## gas-phase DI channel e⁻ + (CF3)2C=CH2 → 2e⁻ + (CF3)2CCH + H⁺, parent molecule: hexafluoroisobutene
r2SCAN-D4//ωB97X-D3(BJ) results
thermodynamic threshold (T = 0 K): 18.24 eV

## the gas-phase ion-pair formation e⁻ + Ir(O)H → IrO⁺ + H⁻ + e⁻
PBE0-D3(BJ)//ωB97X-D3(BJ) results
remark: not checked against measurements
thermodynamic threshold (T = 0 K): 11.70 eV

## reaction CF3SF5(g) + e⁻ → SF5CF2⁻(g, weakly bound fragment complex) + F(g), parent molecule: trifluoromethylsulfur pentafluoride
PBE0-D3(BJ)//ωB97X-D3(BJ) results
remark: not checked against measurements
thermodynamic threshold (T = 0 K): 2.34 eV

## gas-phase dissociative electron attachment e⁻ + Ir(MeCp)(C4H6) → Ir(C4H6) + MeCp⁻, ligand: butadiene
B2GP-PLYP-D3(BJ)//ωB97X-D3(BJ) results
remark: not checked against measurements
thermodynamic threshold (T = 0 K): 4.09 eV

## gas-phase dissociative ionization e⁻ + InMe3(NCMe) → InMe2(NCMe) + CH3⁺ + 2 e⁻, NCMe: acetonitrile
PBE0-D3(BJ)//ωB97X-D3(BJ) results
remark: not checked against measurements
thermodynamic threshold (T = 0 K): 12.69 eV

## gas-phase dissociative electron attachment e⁻ + B(OMe) → B + OCH3⁻
ωB97M-V//ωB97X-D3(BJ) results
remark: not checked against measurements
thermodynamic threshold (T = 0 K): 4.85 eV

## gas-phase dissociative ionization e⁻ + InMe2(dmae) → InMe2⁺ + dmae + 2 e⁻, dmae: 2-dimethylaminoethoxo
B2GP-PLYP-D3(BJ)//ωB97X-D3(BJ) results
remark: not checked against measurements
thermodynamic threshold (T = 0 K): 10.01 eV

## gas-phase ion-pair formation e⁻ + InMe(nPr) → In(nPr)⁺ + CH3⁻ + e⁻
r2SCAN-D4//ωB97X-D3(BJ) results
remark: not checked against measurements
thermodynamic threshold (T = 0 K): 7.98 eV